Q: What does r²SCAN give for the F dopant at the O site of amorphous In-Ga-O with cation ratio In:Ga = 3:1 (at an O site originally bonded to Ga at 1.89 Å, Ga at 1.98 Å, In at 2.15 Å, In at 2.45 Å, Fermi level at the conduction band minimum, against ½F2 and ½O2) (remark: a learned potential made the glass; not checked against measurements; one site in one model)?
A: The formation energy (charge +1) is -1.19 eV.

Task: estimate the HSE06-D3(BJ)//r²SCAN+rVV10 result for the reaction O-[C4H12NSi]* + MoO2Cl2 → O-MoOCl2(O[C4H12NSi])* at a full inhibitor layer of bis(dimethylamino)dimethylsilane (bound by SiMe2(NMe2)2 + H* → SiC4H12N* + C2H7N; 0.7 per nm²) on methylated amorphous SiO2 with 2.8 × 10¹⁴ Si-CH3/cm² and 1.4 × 10¹⁴ OH/cm² (SiOCH model) (1.45 nm² cell) (remark: not checked against measurements; from a constrained structure, not a true saddle; one patch of a glass that a learned potential made; the slab may have a lower form).
Answer: transition-state energy (relative to the separated reactants) 1.31 eV and activation barrier (from the adsorbed state) 1.99 eV

Q: What does scalar-relativistic MP2 give for an isolated pair of neutral N and I atoms (lowest electronic state found, relative to the separate atoms) (remark: not checked against measurements)?
A: The interaction energy (1.3 Å apart) is 13.50 eV, the interaction energy (1.4 Å apart) is 6.756 eV, the interaction energy (1.5 Å apart) is 2.747 eV, the interaction energy (1.6 Å apart) is 0.451 eV, the interaction energy (1.8 Å apart) is -1.414 eV and the interaction energy (2 Å apart) is -1.611 eV.

Q: What does r²SCAN with HSE06 band edges give for sodium replacing silicon in α-trisilicon tetranitride (on the 6c site with 4 N neighbours at a mean 1.74 Å) (remark: such peaks were too low in GaN)?
A: The emission peak if radiative (hole capture at charge -2) is 1.11 eV.

Q: What does rev-vdW-DF2 give for Sb4 cluster adsorbed on the clean (-111) surface of monoclinic HfO2 (unreacted with the surface) (remark: the same calculation in r2SCAN+rVV10 missed its lab check; the flat form isn't level)?
A: The energy of the heaped or upright form less the flat-lying form is -0.47 eV.

Q: What does rev-vdW-DF2 give for EtCpH(ads) on Co(0001) (EtCpH: 1-ethylcyclopentadiene)?
A: The zero-point energy change on adsorption is -0.04 eV, the net Bader charge on the adsorbate is -0.48 e, the work function change on adsorption (one adsorbate per 0.85 nm²) is -1.22 eV and the highest harmonic wavenumber of the adsorbate is 3047 cm-1.

Task: estimate the TASK on r²SCAN geometries result for In2O3 in the Ia-3 structure with 3.12% substitution of In by La (9.5×10²⁰ cm⁻³) (periodic array of neutral dopants, site beside 6 O, at the undoped r2SCAN lattice, site symmetry 2, no spin-orbit coupling) (remark: not checked against measurements; another form is close in energy, and other methods may prefer it).
Answer: band velocity relative to the undoped band's (corrected for the array's band folding, conduction band, at the level that one electron per dopant would reach) 0.99, spectral weight kept by the unfolded band (conduction band, at the level that one electron per dopant would reach) 96 %, share of the band on La (conduction band, at the level that one electron per dopant would reach) 0.4 % and share of the band on the replaced atom before doping (conduction band, at the level that one electron per dopant would reach) 1.7 %

Task: estimate the PBE0-D3(BJ)//ωB97X-D3(BJ) result for the IrF2Cl + F⁻ channel of DEA to gaseous IrF3Cl (remark: not checked against measurements).
Answer: thermochemical threshold energy at 0 K 0.26 eV

Q: What does harmonic transition-state theory on rev-vdW-DF2 give for the reaction Al(CH3)2Cl* → Al(CH3)Cl* + CH3* on Al-terminated θ-CuAl2(001) precovered with 15.7 Al per nm² (1.46 nm² cell) (remark: this method missed its lab check on clean surfaces' barriers; may be too fast, as any rise to the separated fragments isn't counted)?
A: The log10 of the forward rate constant in s⁻¹ (200 °C) is 10.5, the log10 of the forward rate constant in s⁻¹ (300 °C) is 10.9, the log10 of the forward rate constant in s⁻¹ (400 °C) is 11.1 and the log10 of the reaction probability per collision from the gas (300 °C) is 0.0.

Task: estimate the PBEsol on rescaled r²SCAN geometries result for a free-standing 0.5 nm thick (100) film of Ta [Im-3m] (3 atomic layers) (remark: this method missed its lab check on elements' work functions).
Answer: work function 3.85 eV

Task: estimate the PBE0-D3(BJ)//ωB97X-D3(BJ) result for the reaction RhF2(NH2)(g) + e⁻ → RhF(NH2)⁻(g) + F(g) (remark: not checked against measurements; a ground state's spin is unsure).
Answer: thermochemical threshold energy at 0 K 1.57 eV

Q: What does DD-RSH-CAM give for ruthenium replacing carbon in 4H-carborundum [P63mc] (on the 2a site with 4 Si neighbours at a mean 1.89 Å)?
A: The highest stable charge is 2 e.

Q: What does r²SCAN+rVV10 give for Mo on the Se sublattice in 2D Janus MoSSe (2H, free-standing monolayer)?
A: The most stable charge with Fermi level in mid gap is 0.00 e.

Task: estimate the r²SCAN result for an O atom (bonded to 3 In; 3.97 Å from the defect) at interstitial H (charge -1; as a hydroxyl; nearest metals In at 2.3 Å, In at 2.6 Å, In at 2.7 Å, In at 2.8 Å and In at 3.0 Å) in a-In2O3 (remark: not checked against measurements; a learned potential made the glass; it may ionize in a larger cell; metals trap two of the electrons, and in HSE06 such forms are almost never as stable as charge +1; includes a lasting rearrangement of the glass; without the cell's charged background, about 0.2 eV higher per unit of positive charge; with the core hole its sign may differ).
Answer: initial-state O 1s binding-energy shift (relative to its element's mean in the defect-free film) -0.19 eV and initial-state O 1s binding-energy shift (relative to the same atom without the defect) -0.21 eV

Task: estimate the optB88-vdW//rev-vdW-DF2 result for the reaction RhCp(CO)2* → RhCp(CO)* + CO* on Rh(211) (remark: this method puts whole depositions too far uphill; a bond is so stretched that an adsorbate may be little more than its pieces).
Answer: reaction energy (each species adsorbed separately) -0.32 eV

Q: What does PBEsol give for rutile TiO2 ((101) film strained 50% of the way to the lattice of MoO2, space group P1) (remark: not checked against measurements)?
A: The lowest zone-center optical phonon (24-atom cell, no LO-TO splitting) is 20 cm-1 and the highest zone-center optical phonon (24-atom cell, no LO-TO splitting) is 774 cm-1.

Task: estimate the B3LYP-D4/C-PCM result for the third transition state in the aqueous cleavage of the Si-O bond of Si(OSiH3)(OH)2-OSiH3 (a cluster model of SiO2) by acid hydrolysis with H3O⁺ (3 further explicit waters, etchant at 1 mol/L, associative path; at this point: Si-O breaks and H transfer).
Answer: Si-O distance (bond to the leaving group) 1.970 Å and magnitude of the imaginary frequency 465 cm-1

Q: What does scalar-relativistic CCSD(T) give for an isolated pair of neutral Sb and I atoms (lowest electronic state found, head-on collision, by centre-of-mass energy) (remark: not checked against measurements)?
A: The distance of closest approach (at 1 eV) is 2.149 Å, the distance of closest approach (at 3 eV) is 2.049 Å, the distance of closest approach (at 10 eV) is 1.852 Å, the distance of closest approach (at 30 eV) is 1.599 Å, the distance of closest approach (at 100 eV) is 1.282 Å and the distance of closest approach (at 300 eV) is 1.014 Å.

Q: What does ωB97M-V//ωB97X-D3(BJ) give for the unimolecular decomposition of BiF5(g) to BiF4(g) and F(g) (remark: not checked against measurements; unsure, as CCSD(T) disagrees)?
A: The bond dissociation energy at 0 K is 2.51 eV.

Task: estimate the DD-r²SCAN result for a vacancy of O in InGaZnO4 [P2/m] (with its cations ordered, on the O site with 3 In + 1 Zn neighbours at a mean 2.12 Å, net spin 1 μB at charge +1 and 0 μB at charge 0, in a metastable form at charge 0) (remark: one charge is never the lowest (negative U); such values missed their lab check).
Answer: relaxation energy (charge +1, from the geometry of charge 0) 1.27 eV and relaxation energy (charge 0, from the geometry of charge +1) 0.91 eV

Q: What does PBEsol give for a perovskite cell of 8 CaTiO3 units with co-substitution of 6 Ca by La and 6 Ti by Al (one quasi-random cell, stress-free, space group Amm2, pseudocubic axes a ≤ b ≤ c) (remark: not checked against measurements)?
A: The lattice constant a is 3.782 Å, the lattice constant b is 3.798 Å, the lattice constant c is 3.798 Å, the volume per formula unit is 54.54 Å³, the mean bond angle at the anions that join octahedra is 165.4 degrees and the largest deviation of a cell angle from 90° is 0.1 degrees.

Q: What does LDA give for cobalt-doped ZrO2, antipolar orthorhombic phase (Pbca), 3.12% of cation sites doped, 1.56% of oxygen sites vacant as compensation (stress-free, one quasi-random Zr31CoO63 cell) (remark: not checked against measurements)?
A: The energy relative to the polar Pca21 phase is -10.1 meV per formula unit.

Q: What does scalar-relativistic r²SCAN give for an isolated neutral Pb–Bi atom pair (lowest electronic state found, positive if the Bi end is positive)?
A: The dipole moment (1.6 Å apart) is 0.01 D, the dipole moment (1.8 Å apart) is -0.20 D, the dipole moment (2 Å apart) is -0.43 D, the dipole moment (2.2 Å apart) is -0.71 D, the dipole moment (2.4 Å apart) is -1.03 D and the dipole moment (2.6 Å apart) is -1.10 D.

Q: What does RPBE give for niobium diffusion via vacancies in body-centered cubic columbium (path: a nearest-neighbour hop) (remark: an unconfirmed saddle; the same calculation in PBEsol missed its lab check)?
A: The lowest principal value of the saddle's elastic dipole less the ground state's orientation average (positive if it expands the crystal) is -5.6 eV, the middle principal value of the saddle's elastic dipole less the ground state's orientation average (positive if it expands the crystal) is 2.8 eV and the highest principal value of the saddle's elastic dipole less the ground state's orientation average (positive if it expands the crystal) is 2.8 eV.